r²SCAN run on tetragonal Ti-Cd-Zn compound Ti4CdZn (space group P4/mmm, #123), ISPIN = 1 finished: theoretical VBM–CBM gap = 0.0 eV
HSE run on orthorhombic sodium bismuth fluoride (NaBiF4) (space group Pmmn, #59) finished: theoretical VBM–CBM gap = 5.8 eV
GGA-PBE run on hexagonal tantalum niobium sulfide (Ta2NbS6) (space group P63/mcm, #193) finished: theoretical VBM–CBM gap = 0.0 eV
r²SCAN run on orthorhombic cobalt nickel germanide (Co2NiGe) (space group Cmcm, #63) finished: theoretical VBM–CBM gap = 0.0 eV
HSE run on monoclinic potassium cobalt oxide (K2CoO3) (space group C2/m, #12) finished: theoretical VBM–CBM gap = 3.0 eV
r²SCAN run on K2CoH6 (space group I4/mmm) finished: theoretical VBM–CBM gap = 1.4 eV
HSE run on Na6Si2O7 (space group P-1) finished: theoretical VBM–CBM gap = 5.3 eV
HSE run on monoclinic ClOF3 (space group Cm, #8) finished: theoretical VBM–CBM gap = 5.4 eV